First-principles data

Formula & Space group & System & Functional & Result & measured \\
\hline
RbCuTiPN & Pmm2, #25 & - & rev-vdW-DF2+U & computed band gap 0.37 eV & - \\
copper indium gallium oxide (Cu$_4$InGa$_3$O$_8$) & P2/m, #10 & neutral Cu-site vacancy (site 1 of 2), 32-atom host supercell, chemical potentials taken from the elemental phases & DFT (PBEsol) & formation energy 1.14 eV & - \\
BiSb$_5$Se$_2$Te$_7$ & Cm, #8 & two-dimensional structure, 2-layer & rev-vdW-DF2 & mean electron effective mass 0.10 electron masses & - \\
zirconium titanium palladium silicide (ZrTi$_2$PdSi$_4$) & Pm, #6 & - & DFT (PBE) & lattice constant a 5.088 Å; lattice constant b 3.722 Å; lattice constant c 6.656 Å & - \\
wurtzite BeSe & P63mc & (11-20) surface, 7.3 Å film & HSE03 & computed band gap 3.94 eV & bulk BeSe (F-43m): band gap = 4.0 eV \\
AuCu$_2$Al intermetallic & Pmmm, #47 & (110)-oriented surface, t$_{film}$ = 6.6 Å & vdW-DF2 & surface energy 0.78 J/m² & - \\
Cd$_3$Zn$_2$S$_3$Se$_2$ & Cm, #8 & Bi incorporated on the S sublattice (next to 1 Cd and 3 Zn), sublattice concentration 1/9 & DFT (PBEsol) & substitution energy 2.94 eV & - \\
Al3InP4 & P-43m & neutral In-on-P antisite, 32-atom cell & DFT (PBEsol) & mean outward shift of the defect site's first shell of neighbours 0.202 Å; largest shift of a host atom 0.242 Å & - \\
InGa2Al2Sb5 & R3m & - & DFT (PBEsol) & formation energy -0.09 eV per atom & - \\
InGaZnO4 & R3m & - & DFT (PBEsol) & computed band gap 1.15 eV & InGaZnO4 (phase not stated): band gap = 3.4 eV \\
ScGaO3 & R3c & - & DFT (PBE) & formation energy -2.64 eV per atom & - \\
InGaAsSb & P3m1, #156 & - & PBE+D3 & density of states within about 0.2 eV of the Fermi level 0.106 states/eV per atom & - \\
hafnium titanium carbide (Hf$_5$TiC$_6$) & C2/m, #12 & (100)-oriented surface, t$_{film}$ = 4.8 Å & DFT (PBEsol) & work function 3.66 eV & - \\
MgSnZn8O10 & P-4 & - & SevenNet-l3i5 (machine-learned potential) & volume 13.0 Å³ per atom & - \\
SrHfZn$_2$ intermetallic & P4/mmm, #123 & (110)-oriented surface, t$_{film}$ = 4.9 Å & DFT (PBE) & mean distance to the nearest neighbour 2.849 Å; distance between the film's outermost nuclei 3.357 Å; shortest distance between two atoms 2.690 Å & - \\
scandium tantalum niobium oxide (Sc$_2$TaNbO$_8$) & C2, #5 & - & DFT-LDA & volume 10.5 Å³ per atom & - \\